DFT results

H_i near SiO2/4H-SiC on the polar (0001) and (0001̄) faces (model 3), 2.4 Å into a-SiO2 from interface 2 (C-face 4H-SiC(000-1)/SiO2), coordinated by 1 O in charge state +1, by 1 O in charge state -1 by HISS (remark: one site in one model; includes a wider rearrangement of the stack; its rebonding leaves an atom further out short of a bond; involves a charge that breaks a bond of the interface's own; the H stays a proton, with its electrons on the stack's own atoms; its depth differs with its charge; the same calculation in HSE06 missed its lab check) → effective correlation energy U (negative for negative-U behavior), charge state 0 1.03 eV